DFT results

HSE06 on r2SCAN geometries predicts that a Ga atom (neighbours O at 1.83, 1.85, 1.88 and 1.93 Å; nearest metal Zn at 3.10 Å; 2.61 Å from the defect) at interstitial H (charge 0; as H on metal; nearest metals Zn at 1.7 Å, Zn at 1.8 Å, Ga at 2.6 Å, Ga at 3.3 Å and Zn at 3.3 Å) in low-density a-InGaZnO4 (ρ = 5.53 g/cm³) (remark: a learned potential made the glass; this form is never the stable one in HSE06) has a net s spin on the atom (in its PAW sphere) of -0.001 electrons, a net p spin on the atom (in its PAW sphere) of -0.002 electrons and a net d spin on the atom (in its PAW sphere) of 0.001 electrons.